Calculated properties

monoclinic CaK₂Te₄Zn₂ (C2/m) by r²SCAN (remark: without LO-TO splitting) => highest-frequency Γ mode without LO–TO splitting 217 cm-1
tetragonal ordered Mg₀.₆Zn₀.₄Se (I4̄m2), under uniaxial strain of +3% in the [110] direction, other dimensions fixed by r²SCAN => softest optical mode frequency at q = 0 (negative if unstable) 51.63 cm-1, direction-averaged optical dielectric constant 5.012, zero-frequency electronic refractive index (directional average) 2.239